Computed values

We ran r2SCAN+rVV10 on Y/Al co-doped BaTiO3 perovskite (2 Y replacing Ba and 2 Al replacing Ti per 8 f.u.) (SQS, no configurational averaging, zero stress, space group: Cm) (remark: not checked against measurements) and found that its average Y–ligand bond length is 2.477 Å, its shortest Y bond length is 2.322 Å, its ECoN(Y) is 7.6, its maximum yttrium offset with respect to its site in the ideal structure is 0.47 Å, its average Ba–ligand bond length is 2.806 Å and its shortest Ba bond length is 2.729 Å.
When yttrium-doped wurtzite Al0.67Sc0.33N (16.7% of cation sites) ((0001) epitaxial film, +2% biaxial strain, alloy modeled by one Al24Sc16Y8N48 SQS) is calculated with r2SCAN+rVV10, the mean bond distance of Y to its bonded neighbours is 2.260 Å.